| formula | symmetry | functional | result |
|---|---|---|---|
| tetragonal Sc5NiRh4 | P4/mmm | r2SCAN | DOS at the Fermi level 0.44 per eV per atom |
| orthorhombic SrCa5Au6 | Cmmm | r2SCAN | total DOS at the Fermi energy calculated with SOC 0.65 per eV per atom |
| tetragonal ZrRhAu2 | P4/nmm | r2SCAN | average interband contribution to Im(ε) in the 800–2500 nm range 25 |
| La3MgCo | C2/m | r2SCAN | reflectance at 450 nm 60 %; reflectance at 550 nm 60 %; reflectance at 633 nm 60 %; reflectance at 650 nm 60 % |
| monoclinic BaPt2Zn3 | C2/m | r2SCAN | real permittivity ε′ at 633 nm -8.1; imaginary part of the relative permittivity at 633 nm 14 |
| monoclinic Pd5Cu2 | C2/c | r2SCAN | number of 4d electrons per palladium atom in filled states 9.3; EF-referenced center of mass of the occupied Pd 4d partial DOS -2.54 eV; number of 3d electrons per copper atom in filled states 9.8; EF-referenced center of mass of the occupied Cu 3d partial DOS -1.98 eV |
| orthorhombic HfTiSi2 | Pmn2_1 | r2SCAN | volume per atom 16 Å³/atom |
| monoclinic FrHgF4 | C2/c | r2SCAN | ΔE_hull 0.0 meV per atom; mass per unit volume 6.66 g/cm3; formation energy per atom including spin-orbit coupling -1.915 eV/atom |